Simulation summary

BaCaCuS₃ (barium calcium copper sulfide) in C2/m
functional: r2SCAN
modulus of elasticity in shear: 17.5 GPa
tensile modulus: 45.3 GPa
transverse contraction ratio: 0.29
D_calc: 3.87 g/cm3
bulk modulus B: 32.3 GPa
universal anisotropy index (5G_V/GR + KV/KR − 6): 3.9

Rb₂SrZn₂Se₄ (rubidium strontium zinc selenide) in C2/m
functional: r²SCAN+rVV10
distance between the nearest zinc and selenium atoms: 2.39 Å
distance between the nearest strontium and selenium atoms: 3.03 Å
distance between the nearest rubidium and selenium atoms: 3.45 Å

YAg₃Ti₄O₁₂ (yttrium silver titanium oxide) in Im-3
functional: r2SCAN
compression modulus: 213 GPa

Ag-Au-In compound Ag₂Au₈In₃ in C2/m
functional: r2SCAN
Vzz(Ag): 0.91 ×10²¹ V/m²
η of the EFG at Ag: 0.41

NbMoGe4 in C2/m
functional: r2SCAN
formation energy per atom: -0.17 eV per atom

As₂CdCe₂O₂Zn in P-4m2
functional: r2SCAN
mh (∥ ab): 25 m₀
mh* (∥ c): 14 m₀

Mg-Bi compound MgBi in C2/m
functional: r²SCAN+rVV10
N(EF) including spin-orbit coupling: 0.33 per eV per atom

Mg-Zn-In compound Mg₂ZnIn in I4/mmm
functional: r2SCAN
volume per atom: 20.0 Å³/atom

B₂BaO₆Zn₂ in P-1
functional: r2SCAN
magnitude of e²qQ/h at the Zn site: 16.3 MHz
highest ν_NQR(Zn): 4.33 MHz
Vzz(B): 2.68 ×10²¹ V/m²
η of the EFG at B: 0.24
magnitude of e²qQ/h at the B site: 2.63 MHz
highest ν_NQR(B): 1.33 MHz

Na₂MnNpCl₈ (sodium manganese neptunium chloride) in P2/m
functional: r²SCAN+U
E_VBM − E_VBM(opposite spin): 0.83 eV
conduction band edge splitting ΔEc between spin channels: 0.75 eV

CuC₁₀O₂N₂H₈S₂ in P-1
functional: r²SCAN+rVV10
C44: 11.3 GPa
C55: 8.6 GPa
C66: 8.2 GPa
C14: 0.9 GPa
C15: 0.1 GPa
C16: -0.2 GPa

Al₂CrCuIr₂V₂ in P-4m2
functional: r2SCAN
magnitude of e²qQ/h at the Cr site: 2.03 MHz
highest ν_NQR(Cr): 1.02 MHz
Vzz(Cu): 0.02 ×10²¹ V/m²
Vzz(Al): -0.94 ×10²¹ V/m²
η of the EFG at Al: 0.67
magnitude of e²qQ/h at the Al site: 3.33 MHz

Cs₃Ca₂CdCl₉ (cesium calcium cadmium chloride) in P-3m1
functional: HSE06
theoretical smallest valence-to-conduction band separation at the same k-point: 6.07 eV
theoretical electronic band gap Eg with SOC included: 5.90 eV

TlAgTcBr₆ (thallium silver technetium bromide) in P312
functional: r²SCAN+rVV10
largest local spin moment inside an integration sphere: 2.14 Bohr magnetons

Y-Ni-Pt compound Y₆Ni₂Pt in Immm
functional: r2SCAN
450 nm reflectance: 51 %
550 nm reflectance: 56 %
633 nm reflectance: 57 %
650 nm reflectance: 57 %

NaBiCoCl₆ (sodium bismuth cobalt chloride) in P-31c
functional: r²SCAN+U+rVV10
magnetic moment: 0.00 μB/atom

CCs₃O₈V in Cm
functional: r2SCAN
C44: 12.9 GPa
C55: 10.8 GPa
C66: 5.5 GPa
C15: -0.5 GPa
C25: -1.0 GPa
C35: -1.0 GPa

Sr2Pb2Cu2RuO8Cl in P4/mmm
functional: r2SCAN
formation energy per atom: -1.64 eV per atom

Ca-Ag-Al compound Ca₂AgAl₇ in P4mm
functional: r2SCAN
compression modulus: 66 GPa

V-Ir-Al compound VIr₅Al₄ in P4/mmm, Mössbauer signal from 193Ir nuclei
functional: r2SCAN
site-averaged isomer shift δIS (rel. to Ir metal): -0.07 mm/s

Fr₂MnH₅ (francium manganese hydride) in I4mm
functional: r2SCAN
E above hull: 11 meV/atom
D_calc: 4.36 g/cm3
formation energy E_f calculated with spin–orbit coupling (SOC): -0.171 eV per atom

AgLuP₂S₆ in P-31c
functional: r²SCAN+rVV10
conduction-band density-of-states effective mass: 5.3 m₀
effective density of states in the conduction band at room temperature: 3.1e+20 per cm³
gap to the next-higher conduction band: 0.00 eV
mh*: 3.1 m₀
density of states effective mass of holes: 7.7 m₀
effective density of states at the valence band edge at room temperature: 5.3e+20 per cm³

C₁₉H₁₄FNO₂ in P-1
functional: r²SCAN+rVV10
electron effective mass at 8° from [110]: 4.9 m₀
electron effective mass at 17° from [1−11]: 14 m₀
me* at 18° from the ab-plane normal: 37 m₀

F₆O₉Si₂TiY₄ in Cmcm
functional: r2SCAN
number of electrons in occupied 2p states per O atom: 5.0
oxygen 2p band centre (filled states only, valence band top at zero): -2.28 eV
number of electrons in occupied 2p states per F atom: 5.6
fluorine 2p band centre (filled states only, valence band top at zero): -3.47 eV